Formula & Space group & Case & Theory & Remark & Result \\
\hline
B2 ZrRu & Pm-3m & r2SCAN structure & DFT-HSE06 & - & ρ₀λ product (constant mean free path approximation) 19.5 ×10⁻¹⁶ Ω m² \\
NiAs-type PtSb & - & geometry optimized at the r²SCAN level & r2SCAN + spin-orbit coupling & - & resistivity–mean free path product for transport along a, constant-λ approximation 11.3 ×10⁻¹⁶ Ω m²; c-axis ρ₀λ figure of merit in the constant-mean-free-path approximation 12.6 ×10⁻¹⁶ Ω m²; ratio λ/⟨σ⟩ of mean free path to direction-averaged conductivity (constant λ) 11.7 ×10⁻¹⁶ Ω m² \\
pyrite-type PtBi₂ & - & geometry optimized at the r²SCAN level & LAK & without dispersion, so weakly bound layers or chains may lie too far apart & ρ₀λ product (constant mean free path approximation) 31.4 ×10⁻¹⁶ Ω m² \\
Pb & Fm-3m & r2SCAN structure & DFT-PBEsol & - & ρ₀λ product (constant mean free path approximation) 8.22 ×10⁻¹⁶ Ω m² \\